Simulation summary

With MGGAC, we obtain for Pd6Ag2B (space group Fm-3m) a calculated Eg of 0.00 eV.
Calculations on the (0001) surface of Mg6IrPd2 (space group P-3m1) (8.5 Å film) with SevenNet-l3i5 (machine-learned potential) yield a surface energy γ of 0.72 J m-2.
With PET-OMat-S (machine-learned potential), we obtain for a Cl-for-S substitution (Cl_{S}) in FeSeS (space group P21/c) (on 1 of 8 sublattice sites) an energy of substitution of 0.67 eV.
Calculations on the (100) surface of Ba2SeTe (space group Pmmn) (11.9 Å film) with DFT-HSE06 yield a mean nearest-neighbour distance of 3.261 Å, a z_max − z_min of the slab's atomic positions of 9.813 Å and a minimum interatomic distance of 3.155 Å.
With DFT-r2SCAN, we obtain for TiCo3 (0001) (space group R-3m) (thickness t = 6.1 Å) (remark: doubtful) a surface energy γ of 2.33 J m-2.
With r2SCAN+rVV10, we obtain for a P-for-C substitution (P_{C}) (site 1 of 2) in Zr4NiC3 (space group P63/mmc) (on 1 of 18 sublattice sites) a N(E) within ~0.4 eV of EF of 0.310 states/eV per atom.
With OFR2, we obtain for Mo substituting for Au in Nb3Au2 (space group I4/mmm) (1 in 10) a N(E) within ~0.4 eV of EF of 0.749 states/eV per atom.
With DFT-r2SCAN, we obtain for Cd3Al2GaBi3Te3 (space group Cm) a calculated Eg of 0.00 eV.
Calculations on the (010) surface of Mg2CdZnS4 (space group Cm) (6.0 Å film) with DFT (LDA) yield a VBM depth below vacuum of 6.45 eV.
With MACE-MPA-0 (machine-learned potential), we obtain for SrCa2Au3 (1 0 1) (space group P4/mmm) (thickness t = 3.4 Å) a surface energy γ of 0.61 J m-2.
Calculations on the (100) surface of Cd4ZnS4Se (space group Imm2) (8.1 Å film) with DFT-r2SCAN yield an E_vac − E_CBM of 4.09 eV.
With HSE12, we obtain for TiAgAl2 (space group I-4m2) a N(E) within ~0.2 eV of EF of 0.562 states/eV per atom and a ⟨vF⟩ of 5.602 10⁵ m/s.
Calculations on Mg3PtPd2Zn3 (space group P-62m) with rMS-RPBEl yield a N(E) within ~0.4 eV of EF of 0.333 states/eV per atom.
With DFT-r2SCAN, we obtain for the (11-20) surface of Sr2Ni3 (space group P-3m1) (8.1 Å film) a work function φ of 2.80 eV.
Calculations on a (100)-oriented film of CaAu2Si2 (about 11 Å thick, with nickel in place of the outermost gold) with DFT-HSE06 yield a work function φ of 3.97 eV.
Calculations on neutral Rh on the Nb site (Rh_{Nb}) in NbRhPtPd (space group I-4m2) (cell size N_atoms = 32) with DFT-r2SCAN yield a mean outward displacement of first-shell atoms from the defect site of -0.001 Å and a maximum host-atom displacement of 0.015 Å.
With DFT-PBEsol, we obtain for PuRu (space group Pm-3m) (remark: doubtful) a magnetic moment per atom of 2.19 Bohr magnetons per atom.
With DFT-PBEsol, we obtain for the (010) surface of CsGeTaS5 (space group P-1) (13.2 Å film) a surface energy γ of 0.24 J m-2.
With PET-OMAD-S (machine-learned potential), we obtain for Rb2K2Mg4Bi3Sb (space group I4mm) an average volume per atom of 33.6 Å³/atom.
With N12, we obtain for ordered Zr2Al0.5In0.5 (space group Amm2) a calculated Eg of 0.00 eV.
With mBEEF, we obtain for TaIr (1 0 1) (space group I41/amd) (thickness t = 10.6 Å) a N(E) within ~0.2 eV of EF of 0.774 states/eV per atom.
With DFT-r2SCAN, we obtain for MnSe2O5 (0 0 1) (space group C2/c) (thickness t = 12.7 Å) a VBM depth below vacuum of 5.06 eV.
Calculations on a neutral Zr vacancy in Zr2Cu2Zn (space group P4/mbm) (30-atom cell, from the pure elements) with DFT-r2SCAN yield a defect formation enthalpy ΔHf of 2.83 eV.
Calculations on FeCo2Ga (space group Fm-3m) with PBEsol+DMFT yield a largest lasting magnetic moment of any d shell in the paramagnetic regime of 2.602 Bohr magnetons and a maximum equal-time d-shell moment of 2.802 Bohr magnetons.
With DFT-PBEsol, we obtain for the neutral H self-interstitial (H_{i}) in Cs3MnH5 (space group I4/mcm) (36-site supercell, all Δμ = 0 relative to the elemental phases) a defect formation enthalpy ΔHf of -0.15 eV.
Calculations on a Sn-for-P substitution (Sn_{P}) in Cs3BP2 (space group C2/c) (on 1 of 8 sublattice sites) with DFT-r2SCAN yield a lattice parameter a of 10.10 Å, a b-axis length of 9.786 Å, a c-axis length of 10.07 Å, an average distance from the dopant site to its nearest neighbor of 2.162 Å and a relative variation of the volume per atom of 4.145 %.
With HSE03, we obtain for Ge2BiGaTe5 (space group R3m) a N(E) within ~0.4 eV of EF of 0.275 states/eV per atom.
Calculations on AuAg4Al (1 0 0) (space group Cmmm) (thickness t = 7.8 Å) with DFT-HSE06 yield a N(E) within ~0.2 eV of EF of 0.302 states/eV per atom.
With DFT-r2SCAN, we obtain for a W-for-Cr substitution (W_{Cr}) in barite-type BaCrO4 (on 1 of 8 sublattice sites) (remark: doubtful: two programs disagree under PBEsol) an energy of substitution of -1.35 eV.
Calculations on BaIrGe (0 0 1) (space group P213) (thickness t = 6.7 Å) with DFT-HSE06 (remark: doubtful: it includes the strain energy of another functional's geometry) yield a surface energy γ of 0.74 J m-2.
Calculations on Au4Al (0 0 1) (space group I4/m) (thickness t = 9.5 Å) with r2SCAN+SOC (remark: doubtful: it includes the strain energy of another functional's geometry) yield a surface energy γ of 1.23 J m-2.
With SevenNet-l3i5+D3(BJ) (machine-learned potential), we obtain for CuTa2O6 (space group Imm2) an average volume per atom of 12.2 Å³/atom.